DFT results

At the DFT-PBEsol level, the band of the O-H stretch of weakly hydrogen-bonded OH bonded to Si (4 modes per cell) at the reacting site after the step O-H* + MoOCl4 → O-MoOCl3* + HCl on hydroxylated α-cristobalite SiO2(101) (single silanols, 4.9 OH/nm²) (simulation cell of 1.6 nm²) (remark: such values missed their lab check in r2SCAN+rVV10; the product may have lower forms) shows an ω_harm (intensity-weighted mean) of 3593 cm-1.